diffusion Monte Carlo on cohesion (with LDA's fixed nodes) run on γ-eucryptite (LiAlSiO4) in Pc finished: atomisation energy per atom calculated with diffusion QMC = 6.062 eV per atom
HSE06 without dispersion (on r2SCAN+rVV10's structures) run on rhombohedral GeI3 in #148, scheme: MBD-FI, parts: molecules finished: lattice energy (HSE06, no dispersion correction) = -1.1 kJ mol⁻¹
HSEsol run on monoclinic Cu2HgSeSnTe3 in #8 finished: calculated bandgap energy = 0.35 eV
r2SCAN+U run on monoclinic NpO6Ti2 in #12 finished: bulk elastic modulus = 164 GPa
r2SCAN+rVV10 run on sulphotsumoite (Bi3STe2), (0001) surface finished: surface energy γ = 0.15 J/m^2
DFT (r2SCAN) run on tetragonal AsS3Y4 in #139 finished: bulk elastic modulus = 94 GPa
a learned potential (on structures that it relaxed and DFT didn't) run on tetragonal Ga2GeMgN4 in #121, ion: Mg, by: vacancy, directions: 1 finished: Mg vacancy migration barrier along the lowest-energy path (machine-learning potential) = 4.07 eV
DFT (r2SCAN) run on chalcopyrite CuGaS2 in #122 finished: density = 4.40 g/cm³, decomposition energy (negative if stable) = -68 meV atom⁻¹; vs experiment: density 4.45 g/cm³ (single crystal)
DFT (r2SCAN) run on orthorhombic Fe4Ga11Mn9 (120) surface in #65 finished: surface energy γ = 1.31 J/m^2
hybrid DFT (HSE06) run on orthorhombic Gd2O6Te in #19 finished: E_f = -2.57 eV per atom
DFT (r2SCAN) run on trigonal BaGdGe2Zn2 in #164 finished: magnetization M = 1.30 Bohr magnetons per atom
PBEsol+DMFT at 600 K run on tetragonal CrO6PdSb in #102 finished: magnetic-ion character at the poorer band edge in DMFT, set to 0 if gapless or if a wide band determines the gap = 12 %
DFT (r2SCAN) run on orthorhombic GeNi5 (110) surface in #67 finished: work function φ = 4.90 eV
AFQMC on cohesion (against r2SCAN) run on GaPO4 in C2221 finished: cohesive energy correction ΔE_coh from AFQMC = -0.02 eV per atom
hybrid DFT (HSE06) run on Cu2HgGeSe2S2 in C2 finished: calculated bandgap energy = 0.79 eV
r2SCAN+U, by a search for non-collinear orders run on orthorhombic FeNa2O3Rb in #62 finished: net moment μ_net with unconstrained spin directions = 0.00 μB per formula unit